Simulation summary

Formula & Symmetry & Functional & Calculated bandgap energy [eV] \\
\hline
HgZnTe2 & P-4m2 & GW (G0W0 from PBE) & 0.68 \\